DFT results

According to LDA, SnBr4 in #14 (+1.5% [010]/[001] shear strain) (remark: doubtful) has a hole mass (harmonic mean over directions) of 2.183 m_e.
At the LDA level, KCl in Fm-3m (at 3 GPa) shows a hole mass (harmonic mean over directions) of 1.187 m_e.
According to PBEsol, SrAl2HfO6 in #155 (remark: doubtful) has a hole mass (harmonic mean over directions) of 1.905 m_e.
According to r2SCAN, Ba3AsPO8 in R3m (+3% uniaxial strain along [0001]) has a hole mass (harmonic mean over directions) of 2.848 m_e, an energy relative to the unstrained cell of 4.545 meV/atom and a uniaxial stress, positive in tension of 3.282 GPa.
According to PBE+D3, Al4P2AsSb in Pmm2 (at 1.5 GPa) has a hole mass (harmonic mean over directions) of 0.361 m_e.
At the rev-vdW-DF2 level, SnZnO2 in #129 shows a hole mass (harmonic mean over directions) of 0.685 m_e.
According to PBEsol, WMoO6 in #4 ([010] axis strained uniaxially by -1.5%) (remark: doubtful) has a hole mass (harmonic mean over directions) of 1.659 m_e.
At the r2SCAN level, 8H-ZnS in #186 shows a hole mass (harmonic mean over directions) of 0.440 m_e. When ZnS (phase not stated) is measured, the hole mass is 0.58 m_e (300 K, zincblende and wurtzite not distinguished).